First-principles data

Crystal & Symmetry & Case & experimental value & Method & Remark & Result \\
\hline
Cu$_{2}$InAlS$_{4}$ & I-42m & - & - & r²SCAN & - & volume 20 Å³/atom \\
O1-NiO$_{2}$ & P-3m1 & - & - & vdW-DF3-opt1 & doubtful: it relaxed to a cell whose proportions differ from the given one's by over 8% & calculated band-gap energy 0.7 eV \\
stannite Cu2ZnSiTe4 & I-42m & -0.75% uniaxial strain along [110] & unstrained Cu2ZnSiTe4 (stannite, I-42m): density 5.77 g/cm³ (300 K, X-ray); unstrained Cu2ZnSiTe4 (tetragonal, I-42m): a = 5.98, c = 11.78 Å & r²SCAN & - & lattice parameter a 5.956 angstrom; lattice parameter c 11.95 angstrom; density ρ 5.727 g/cm^3; ⟨d$_{NN}$⟩ 2.567 angstrom; shortest Zn–neighbor distance in the first coordination shell 2.664 angstrom; largest Zn–ligand distance in the first coordination shell 2.671 angstrom \\
HfTi2SiO8 & Imm2 & - & - & MACE-MPA-0 (machine-learned potential) & - & formation enthalpy -3.1 eV/atom \\
Rb$_{3}$AuI$_{2}$ & I4/mmm & - & - & MS1 & doubtful & directionally averaged hole effective mass (harmonic mean) 2.280 m_e \\
SrCaAuZn & Amm2 & - & - & v2-sregTM & - & density of electronic states g(E) within roughly 0.2 eV on either side of the Fermi level 0.669 states/eV per atom; Fermi velocity averaged over the Fermi surface 4.198 10⁵ m/s \\
Zr$_{3}$Se$_{2}$SH$_{3}$Cl$_{3}$ & Cm & - & - & rVV10 & doubtful & average electron effective mass 0.87 m_e \\
AgCuCdSiSe4 & I-4 & +2.4% uniaxial strain along [110] & - & GGA-PBEsol & - & strain energy per atom 2.406 meV/atom; uniaxial stress (tension positive) 1.391 GPa \\
WPd3 & P63/mmc & - & - & GGA-PBEsol & - & lowest Γ-point phonon frequency excluding acoustic modes (imaginary reported as negative) 100.8 cm^-1 \\
ordered YP$_{0.75}$Sb$_{0.25}$ & Cmmm & - & - & GGA-PBEsol & - & bulk modulus 84 GPa \\
ZrNb2CN2 & I4/mmm & - & - & GAM & - & formation enthalpy -0.4 eV/atom \\
LaZnGe2Si & I4mm & - & - & GGA-PBEsol & - & lowest Γ-point phonon frequency excluding acoustic modes (imaginary reported as negative) 73.55 cm^-1 \\
CuPSe & Pnma & - & - & HSE & - & density of electronic states g(E) within roughly 0.4 eV on either side of the Fermi level 0.098 states/eV per atom \\
LaPdZnGe$_{2}$ & I-4m2 & - & - & rSCAN & - & density of electronic states g(E) within roughly 0.2 eV on either side of the Fermi level 0.243 states/eV per atom \\
ordered Ge$_{0.9}$Si$_{0.1}$ & R3m & - & - & MS-B86bl & doubtful: it includes the strain energy of another functional's geometry & formation enthalpy 0.0 eV/atom \\
Ga$_{2}$Al$_{3}$P$_{2}$Bi$_{3}$ & R3m & - & - & DFT-LDA & doubtful: it includes the strain energy of another functional's geometry & formation enthalpy 0.0 eV/atom \\